When the Mg(Ga)-Ca(Ga) complex in wurtzite gallium nitride [P6_3mc] (0 charge state, S = 1, near-C1 symmetry) is calculated with DD-PBE0 on HSE06 geometries, the sum of Ca atomic spin populations is 0.09 electrons, the sum of Ga atomic spin populations is -0.03 electrons, the sum of Mg atomic spin populations is 0.00 electrons and the sum of N atomic spin populations is 1.95 electrons.
When Ca on Zr's site next to a vacancy of O in monoclinic ZrO2 [P21/c] (charge +1, spin 1/2, on the O site with 3 Zr at a mean 2.09 Å, about C1 symmetry) is calculated with HSE06 (remark: this charge is never the stable one), the sum of Ca atomic spin populations is 0.00 electrons, the sum of O atomic spin populations is 1.03 electrons and the sum of Zr atomic spin populations is -0.03 electrons.